{"formula": "Bi2 U1", "sg": "P4/nmm, tetragonal", "case": "(001) surface, 8.8 Å thin film", "xc": "DFT-PBEsol", "remark": "not the ground state", "surface energy [J/m²]": 0.62}
{"formula": "Ni3 Y2", "sg": "Cmce, orthorhombic", "case": "(110) surface, 8.8 Å thin film", "xc": "PET-OMAD-S (machine-learned potential)", "surface energy [J/m²]": 1.49}